Computed values

Crystal  Symmetry  Case  Method  Remark  Isotropic ¹⁷O hyperfine coupling a [MHz]  Axial ¹⁷O hyperfine coupling b (A∥ = a + 2b) [MHz]  Quadrupole coupling eQVzz/h of ¹⁷O [MHz]  Net spin on the atom (in its Voronoi cell) [electrons]
alpha-quartz silicon dioxide  P3₂21, trigonal  nearest-neighbor V(O)–As(Si) pair, charge 0, spin 1/2, about C1 symmetry, nucleus: O with 1 Si at 1.60 Å and 1 As at 1.78 Å, 4.56 Å from the atom with the most spin  PBEsol on HSE06 geometries  -  -92.9  -11.8  -6.26  0.077
monoclinic hafnia  P2₁/c, monoclinic  Cu(Hf), charge 0, spin 1/2, about C1 symmetry, nucleus: O with 2 Hf at 2.06 to 2.09 Å and 1 O at 2.35 Å, with the most spin  DD-PBE0 on HSE06 geometries  a lower, rearranged state exists  -42.6  -117  -12.9  0.761